We ran DFT (r2SCAN) on ordered AgGa0.5Al0.5O2 (P-3m1) and found that its elastic compliance sum S11 + S12 at 0 K is 2.89 1/TPa, its elastic compliance S13 at 0 K is -0.45 1/TPa and its elastic compliance S33 at 0 K is 2.29 1/TPa.